| Crystal | Space group | System | Theory | Remark | Result |
|---|---|---|---|---|---|
| PtAl2 | Fm-3m, no. 225 | free-standing wire, 0.56 nm across and running along [110],, modeled as a periodic Al4Pt2 cell of 6 atoms | PBEsol + non-self-consistent spin-orbit coupling on rescaled r2SCAN geometries | partly reconstructed from the ideal cut | g(EF), electronic density of states per atom at the Fermi level 0.733 states/(eV atom) |
| GaN | - | Mn_Ga-Al_Ga pair, charge 0, spin 2, about Cs symmetry, nucleus: Ga with 4 N at 1.94 to 1.97 Å, 3.15 Å from the atom with the most spin, mean of 2 alike | r2SCAN on HSE06 geometries | - | ⁶⁹Ga quadrupolar coupling constant CQ 5.20 MHz; Voronoi spin population of the atom 0.005 electrons |
| gaseous RuI2(CO) | - | name: carbonyldiiodoruthenium | G0W0@ωB97X-D3(BJ)//ωB97X-D3(BJ) | not checked against measurements | binding energy of occupied level 19 counted down from the HOMO, degenerate levels counted once 35.5 eV |
| the aqueous cleavage of the Si-O bond of Si(CH3)2F-OSiH3 (a cluster model of a low-k organosilicate) by water | - | 3 further explicit waters, in pure water, an alternative to the lowest path found, associative path | ωB97M-V/C-PCM//B3LYP-D4 | this method missed its lab check | Gibbs free energy barrier at 25 °C (largest rise from the reactants or any preceding minimum) 116.6 kJ/mol |
| h-BN | P63/mmc | Mg on B's site, at the measured lattice, charge 0, spin 1/2, about C1 symmetry, nucleus: N with 2 B at 1.42 to 1.43 Å and 1 Mg at 1.99 Å, with the most spin | r2SCAN on HSE06 geometries | - | CQ(¹⁴N) 2.81 MHz; Voronoi spin population of the atom 0.558 electrons |
| monoclinic ZrO2 | P21/c | Ge on Zr's site next to Sr on Zr's site, charge -1, spin 1/2, about C1 symmetry, nucleus: Zr with 7 O at 2.07 to 2.21 Å, 2.16 Å from the atom with the most spin | r2SCAN on HSE06 geometries | this charge is never the stable one; the isotropic part lacks core polarization; in a test radical the isotropic part was over 25% off the all-electron value | ⁹¹Zr anisotropic hyperfine coupling constant b (A∥ = a + 2b) 0.32 MHz |
| a-In–Ga–Zn–O with cation ratio In:Ga:Zn = 2:3:1 | - | O atom (bonded to 1 In, 1 Ga and 1 Zn; 1.54 Å from the defect) at interstitial H (charge -1; as a hydroxyl; nearest metals Zn at 2.3 Å, Zn at 2.4 Å, In at 2.6 Å, Ga at 2.6 Å and Ga at 2.7 Å) | LAK on r2SCAN geometries | such values missed their lab check; a learned potential made the glass; metals trap two of the electrons, and in HSE06 such forms are almost never as stable as charge +1; includes a lasting rearrangement of the glass | C_Q (e²qQ/h) of ¹⁷O -3.53 MHz |
| the gas-phase ligand exchange MgCp2 + AlH3 → MgHCp + AlH2Cp | - | - | collision-limit rate theory on PBE0-D3(BJ)//ωB97X-D3(BJ) | not checked against measurements; no saddle was found, and the real rate may be far lower | log10 of the upper-bound bimolecular rate constant in cm³/(molecule·s) at 100 °C (high-pressure limit) -14.9; log10 of the upper-bound bimolecular rate constant in cm³/(molecule·s) at 200 °C (high-pressure limit) -13.3; log10 of the upper-bound bimolecular rate constant in cm³/(molecule·s) at 300 °C (high-pressure limit) -12.2; log10 of the upper-bound bimolecular rate constant in cm³/(molecule·s) at 400 °C (high-pressure limit) -11.4 |
| GeTe | R3m, no. 160 | polar rhombohedral structure, in compression along [10-10], other stresses relaxed | r2SCAN | past the first instability in r2SCAN | bond distance r_Ge–Te (bond stretched most by the load, compressive strain 10%) 3.530 angstrom; bond distance r_Ge–Te (bond stretched most by the load, compressive strain 12%) 3.702 angstrom; bond distance r_Ge–Te (bond stretched most by the load, compressive strain 14%) 3.831 angstrom; bond distance r_Ge–Te (bond stretched most by the load, compressive strain 16%) 3.944 angstrom; bond distance r_Ge–Te (bond stretched most by the load, compressive strain 18%) 4.020 angstrom; bond distance r_Ge–Te (bond stretched most by the load, compressive strain 19%) 3.946 angstrom |
| MFM capacitor at V = 0 (film: Pca21 HfO2 (001), both electrodes: Cr (110)) | - | monodomain film of 8 cation layers, body-centered cubic chromium strained to match it, abrupt interfaces, cubic fluorite as the nonpolar reference | r2SCAN+rVV10 | not checked against measurements; the electrode is strained by up to 5.4%; sensitive to spin | mid-film electric displacement 56.1 μC/cm² |
| γ-InSe (R3m) with P on 2% of the Se sites (3.4×10²⁰ cm⁻³) | - | bulk layered crystal, periodic array of neutral dopants, site beside 3 In (in its layer's lower half, along z), at the undoped r2SCAN+rVV10 lattice, site symmetry 3m, no spin-orbit coupling | TASK on r2SCAN+rVV10 geometries | not checked against measurements; another form is close in energy, and other methods may prefer it | free-hole density normalized to the dopant density (p/N_dop) 1 |
| α-cristobalite SiO2(101) surface with 4.9 single silanol groups per nm² | - | band of the Si-O stretch of O bonded to Hf and Si (mixed with the Hf-O stretch of O bonded to Hf and Si; one mode per cell) at the reacting site after the step O-HfCl3* + O → O-HfOCl2* + Cl (earlier: HfCl4 binds at O-H and loses Cl as HCl), 1.6 nm² surface cell | r2SCAN+rVV10 | such values missed their lab check in r2SCAN+rVV10; the product may have lower forms | ω_harm 1015 cm⁻¹; ν̃_harm with H replaced by ²H 1020 cm⁻¹ |
| HfOF2 in the amorphous phase | - | ligand transfer F* + BCl3 → Cl* + BFCl2, which hands Cl to a top Hf atom (originally bonded to 6 F), 1.39 nm² supercell | RPBE//r2SCAN+rVV10 | r2SCAN+rVV10 missed its lab check on barriers; a lower path may exist; one site of one small amorphous model; the barrier may be largely the molecule's release from another site | energy barrier from the adsorbed state -0.02 eV; TS energy relative to separated reactants 0.62 eV; backward barrier from the adsorbed product state 0.64 eV |
| non-crystalline Si3N4 with NH2 and NH, rearranged, then with added HF at an areal density of 3.4 nm⁻² | - | recoil ejection of Si from the surface, kick along the outward normal to the Si atom and not to its ligands, which has 3 Si-N and 1 Si-F bonds to the surface or its ligands and lies 2.02 Å below the highest atom, 1.16 nm² cell at 0 K, one trajectory after a recoil of 19.0 eV, the departing fragment being the kicked atoms with any ligands that hung on them, less any that have broken away | r2SCAN molecular dynamics | a learned potential made the glass | fragment rise at 112.81 fs 3.52 angstrom; fragment rise at 135.27 fs 4.01 angstrom |
| the transition state of the gas-phase protolysis RhCl3F3 + HCl → RhCl4F2 + HF | - | quartet path | ωB97X-D3(BJ) | - | imaginary frequency magnitude 123 cm⁻¹; Cl-Cl bond length, additional bond between the reaction partners 2.53 angstrom; Mayer BO of the additional intermolecular Cl-Cl bond between the reactants 0.43; Hirshfeld group charge Q of the atoms originating from the first reactant -0.07 e; sum of atomic spin populations over the first reactant 2.38 |
| bare TiN(111), ending in Ti | - | recoil ejection of N from the surface, kick along the outward normal to the N atom, which has 6 N-Ti bonds to the surface and lies 1.14 Å below the highest atom, 0.93 nm² cell at 0 K, one trajectory after a recoil of 9.892 eV | r2SCAN molecular dynamics | - | change in potential energy ΔU at t = 38.97 fs 7.21 eV; change in potential energy ΔU at t = 47.83 fs 8.00 eV; change in potential energy ΔU at t = 61.23 fs 8.69 eV; change in potential energy ΔU at t = 77.44 fs 9.07 eV |